Within DFT-PBEsol, a (10-10) slab of RhB in P6₃/mmc (8.7 Å slab) is found to have an average DOS within approximately ±0.2 eV of the Fermi level of 0.222 states/eV per atom.